Calculated properties

We ran RPA@PBEsol on FeMn [No. 123] (remark: doubtful: it includes the strain energy of another functional's geometry) and found that its energy relative to the CuPt type structure is -5.84 meV/atom.